DFT results

r²SCAN+rVV10 gives the (0001) surface of SbS (P-3m1) (ending in S over Sb, S, Sb, S and Sb) a work of cleavage of 18.5 meV/Å^2 and an isotropic part of the surface stress tensor (positive for tension) of 0.1 N/m.

r²SCAN+rVV10 gives the (0001) surface of Y8C3O (R-3m) (ending in 4 Y over C3O) a work of cleavage of 140.8 meV/Å^2 and an isotropic part of the surface stress tensor (positive for tension) of 1.1 N/m.

r²SCAN+rVV10 gives NaH4PO8S(001) (P21, monoclinic) (top layer H, then O, O and P) a work of cleavage of 35.3 meV/Å^2, an unoccupied surface-state position below the conduction band edge of 0.16 eV and an isotropic part of the surface stress tensor (positive for tension) of 0.1 N/m.

r²SCAN+rVV10 gives V3NbO10(001) (P-4m2, tetragonal) (top layer 2 O, then 3 O) a work of cleavage of 26.1 meV/Å^2 and an isotropic part of the surface stress tensor (positive for tension) of 0.6 N/m.

r²SCAN+rVV10 predicts that C4H5LiO2(100) (C2/c, monoclinic) (top layer H, then HC) has a work of cleavage of 10.7 meV/Å^2 and an isotropic part of the surface stress tensor (positive for tension) of 0.0 N/m.